Simulation summary

crystal & case & functional & remark & result \\
\hline
amorphous SiO2 with 4.1 OH per nm² & reaction [C4H10O2Si]H* + HfCp(NMe2)3 → [C4H10O2Si]Hf(C5H5)(NMe2)2* + HNMe2 (HfCp(NMe2)3 = (cyclopentadienyl)tris(dimethylamido)hafnium) at a full inhibitor layer of butyltrihydroxysilane (bound by Si(nBu)(OH)3 + H* → SiC4H11O2* + H2O; 2.8 per nm²), 1.45 nm² cell & HSE06-D3(BJ)//r²SCAN+rVV10 & not checked against measurements; one patch of a glass that a learned potential made; the slab has a lower form & reaction energy (from the separated reactants to the adsorbed products) -1.70 eV; reaction energy (from the separated reactants to the separated products) -1.16 eV \\
the reaction Rh(acac)(CO)2* → Rh(acac)(CO)* + CO* on Si-terminated MnP-type RhSi(011) (axes b < a < c) & acac: acetylacetonate & r²SCAN+rVV10//rev-vdW-DF2 & this method puts whole depositions too far uphill & reaction energy (each species adsorbed separately) -0.23 eV \\
the reaction HCOOH* → HCOO* + H* on Ru(0001) & - & rev-vdW-DF2 & not checked against measurements & reaction energy (each species adsorbed separately) -1.07 eV \\
decomposition step of surface-bound cyclic C(CCH)CCHCHCH to cyclic C(CC)CCHCHCH plus adsorbed H on Al/Ni-terminated NiAl(110) & - & optB88-vdW//rev-vdW-DF2 & not checked against measurements & reaction energy (each species adsorbed separately) 0.25 eV \\
loss of one H atom from adsorbed CH$_2$NC to the Co/Si-terminated CoSi(100) surface, leaving CHNC* and H* & - & rev-vdW-DF2 & not checked against measurements & reaction energy (each species adsorbed separately) 0.31 eV \\
reaction SiI4* → SiI3* + I* on Si-terminated ZrSi2(021) (axes c < a < b) & - & RPBE//rev-vdW-DF2 & not checked against measurements & reaction energy (each species adsorbed separately) -1.14 eV \\
Mo(NH$_3$)Br$_2$* decomposition to Mo(NH$_2$)Br$_2$* + H* over Mo/N-terminated β-Mo$_2$N(001) & - & r²SCAN+rVV10//rev-vdW-DF2 & this method puts whole depositions too far uphill & reaction energy (each species adsorbed separately) -0.30 eV \\
reaction Ir(CH3C(O)CHC(CH2)O)(acac)2* → Ir(acac)2* + CH3C(O)CHC(CH2)O* on Al/Ir-terminated IrAl(110) & acac: acetylacetonate & RPBE//rev-vdW-DF2 & this method puts whole depositions too far uphill & reaction energy (each species adsorbed separately) -1.51 eV \\
reaction Ni(CH$_2$CHCH$_2$)$_2$* + H* → Ni(CH$_2$CHCH$_2$)* + CH$_3$CHCH$_2$* on the Ni/Si-terminated NiSi(111) surface & - & RPBE//rev-vdW-DF2 & this method puts whole depositions too far uphill & reaction energy (each species adsorbed separately) -1.13 eV \\
decomposition of surface-bound N$_2$O to surface-bound NO and nitrogen adatom on Cu(111) & - & optB88-vdW//rev-vdW-DF2 & not checked against measurements & reaction energy (each species adsorbed separately) 0.89 eV \\
(0001)-oriented LaF$_3$ surface & ligand transfer F* + SiCl4 → Cl* + SiFCl3, which hands Cl to a top La atom (originally bonded to 9 F; already with 1 Cl in place of as many F), periodic surface cell, 1.33 nm² in area & HSE06-D3(BJ)//r²SCAN+rVV10 & not checked against measurements; other bonds change too & reaction energy (from the separated reactants to the separated products) -0.65 eV; reaction energy (from the separated reactants to the adsorbed products, before desorption) -1.38 eV; desorption energy of the gaseous product 0.73 eV \\
reaction H2* + Cl* → HCl* + H* on Al-terminated θ-CuAl2(001) precovered with 9.6 Cl per nm² & slab area 1.46 × 10⁻¹⁴ cm² per cell & RPBE//rev-vdW-DF2 & not checked against measurements; the surface itself rearranges; an adsorbed state may be short-lived; the layer has a lower arrangement that the search missed; may include a further rebuilding of the surface & reaction energy (each species adsorbed separately) 0.52 eV \\